Calculations on the (112̄0) Sc₃C surface (R3̄m, no. 166) (8.2 Å thick) with HSE06 yield a density of electronic states g(E) within roughly 0.2 eV on either side of the Fermi level of 0.568 states/eV per atom. Calculations on the (112̄0) niobium gallium carbide MAX phase surface (P6₃/mmc, no. 194) (6.2 Å thick) with r²SCAN (remark: doubtful) yield a density of electronic states g(E) within roughly 0.2 eV on either side of the Fermi level of 0.569 states/eV per atom. With PBEsol, we obtain for the (110) Nb₄Mo surface (I4/m, no. 87) (10.3 Å thick) a density of electronic states g(E) within roughly 0.2 eV on either side of the Fermi level of 1.060 states/eV per atom. With HSE06, we obtain for Ba2Y2Bi2S (I4/mmm) a density of electronic states g(E) within roughly 0.2 eV on either side of the Fermi level of 0.886 states/eV per atom. With AM05, we obtain for β-ZrSi (Cmcm) a density of electronic states g(E) within roughly 0.2 eV on either side of the Fermi level of 0.281 states/eV per atom and a ⟨v_F⟩ of 4.810 10⁵ m/s. Calculations on the (110) V₃Ru surface (Fm3̄m, no. 225) (4.2 Å thick) with mBEEF (remark: doubtful) yield a density of electronic states g(E) within roughly 0.2 eV on either side of the Fermi level of 0.998 states/eV per atom. With PBEsol, we obtain for the (010) TiCo₃Al₂ surface (Cmmm, no. 65) (12.2 Å thick) a density of electronic states g(E) within roughly 0.2 eV on either side of the Fermi level of 0.589 states/eV per atom and a largest on-site spin moment of 0.000 μB. With LDA, we obtain for the (100) surface of BaAu2Sn2 (P4/nmm) (7.1 Å film) (remark: doubtful) a density of electronic states g(E) within roughly 0.2 eV on either side of the Fermi level of 0.737 states/eV per atom. With r²SCAN, we obtain for the (101) Ti₄FeRh surface (P4/mmm, no. 123) (8.6 Å thick) a density of electronic states g(E) within roughly 0.2 eV on either side of the Fermi level of 0.787 states/eV per atom. Calculations on HfRhGe (P6̄2m, no. 189) with PBEsol yield a density of electronic states g(E) within roughly 0.2 eV on either side of the Fermi level of 0.664 states/eV per atom. Calculations on HfNb₂Ga₂ (P4/mbm, no. 127) with HSE06 yield a density of electronic states g(E) within roughly 0.2 eV on either side of the Fermi level of 0.479 states/eV per atom. Calculations on the (001) Sc₂NO surface (C2/c, no. 15) (4.4 Å thick) with WC yield a density of electronic states g(E) within roughly 0.2 eV on either side of the Fermi level of 0.408 states/eV per atom. With r2SCAN+SOC, we obtain for CaAgGe₂ (P2₁/m, no. 11) a density of electronic states g(E) within roughly 0.2 eV on either side of the Fermi level of 0.240 states/eV per atom. With WC, we obtain for the (001) Ti₅Mo surface (P1̄, no. 2) (13.2 Å thick) a density of electronic states g(E) within roughly 0.2 eV on either side of the Fermi level of 1.551 states/eV per atom. Calculations on a slab cut parallel to the (100) plane of RhPt₂Zn (film thickness ca. 8 Å, Miller indices {110} in the underlying tetragonal lattice, Ir substitution at the outermost Pt positions) with LDA yield a density of electronic states g(E) within roughly 0.2 eV on either side of the Fermi level of 1.212 states/eV per atom. With r²SCAN, we obtain for the (112̄0) La₂IrAg surface (R3̄m, no. 166) (12.6 Å thick) a density of electronic states g(E) within roughly 0.2 eV on either side of the Fermi level of 0.568 states/eV per atom. Calculations on the (100) BaIr₂BAs surface (I4mm, no. 107) (9.9 Å thick) with r²SCAN yield a density of electronic states g(E) within roughly 0.2 eV on either side of the Fermi level of 0.384 states/eV per atom. Calculations on the (100) CaCu₄Zn₄ surface (I4/m, no. 87) (8.2 Å thick) with r²SCAN yield a density of electronic states g(E) within roughly 0.2 eV on either side of the Fermi level of 0.314 states/eV per atom. With HSE06, we obtain for the (110) Sr₂Pd₂Zn₃ surface (C2/m, no. 12) (11.4 Å thick) a density of electronic states g(E) within roughly 0.2 eV on either side of the Fermi level of 0.397 states/eV per atom. With PBEsol, we obtain for the (110) Co₂Pt surface (I4/mmm, no. 139) (9.3 Å thick) a density of electronic states g(E) within roughly 0.2 eV on either side of the Fermi level of 1.066 states/eV per atom, a degree of spin polarisation around E_F of -67.08 % and a largest on-site spin moment of 1.945 μB. Calculations on the (100) surface of Hf2B3 (Cmcm) (5.2 Å film) with r²SCAN yield a density of electronic states g(E) within roughly 0.2 eV on either side of the Fermi level of 0.515 states/eV per atom. Calculations on the (010) surface of Sr3Zn3Ga (P-1) (11.1 Å film) with r²SCAN yield a density of electronic states g(E) within roughly 0.2 eV on either side of the Fermi level of 0.668 states/eV per atom. With LDA, we obtain for Ca₂Zn₂SiGe (P6̄m2, no. 187) a density of electronic states g(E) within roughly 0.2 eV on either side of the Fermi level of 0.264 states/eV per atom. Calculations on the (110) Ca₅Au₄Ge surface (P4/mmm, no. 123) (10.0 Å thick) with HSE06 yield a density of electronic states g(E) within roughly 0.2 eV on either side of the Fermi level of 0.482 states/eV per atom. With HSE06, we obtain for the (110) surface of V4W3Cr (P4/mmm) (8.5 Å film) a density of electronic states g(E) within roughly 0.2 eV on either side of the Fermi level of 0.753 states/eV per atom. Calculations on the (110) Ti₃Mo surface (Imma, no. 74) (6.8 Å thick) with r²SCAN yield a density of electronic states g(E) within roughly 0.2 eV on either side of the Fermi level of 1.472 states/eV per atom. Calculations on Sr₂Zn₂GeSn (P6̄m2, no. 187) with MS-PBEl yield a density of electronic states g(E) within roughly 0.2 eV on either side of the Fermi level of 0.286 states/eV per atom. Calculations on the (100) surface of Ta2NbGa2 (P4/mbm) (6.8 Å film) with HSE06 yield a density of electronic states g(E) within roughly 0.2 eV on either side of the Fermi level of 0.598 states/eV per atom. Calculations on the (100) Ti₅WZn₂ surface (I4/mmm, no. 139) (9.0 Å thick) with r2SCAN+SOC yield a density of electronic states g(E) within roughly 0.2 eV on either side of the Fermi level of 1.382 states/eV per atom. With PBEsol, we obtain for the (110) surface of Ba5Ga2Bi5 (C2/m) (13.4 Å film) a density of electronic states g(E) within roughly 0.2 eV on either side of the Fermi level of 0.397 states/eV per atom. With MS2, we obtain for a slab cut parallel to the (100) plane of germanium(II) telluride (around 12 angstroms thick, outermost germanium swapped out for cadmium) a density of electronic states g(E) within roughly 0.2 eV on either side of the Fermi level of 0.305 states/eV per atom. Calculations on the (110) Y₃ScIn₄ surface (P4/mmm, no. 123) (7.7 Å thick) with AM05 yield a density of electronic states g(E) within roughly 0.2 eV on either side of the Fermi level of 1.211 states/eV per atom.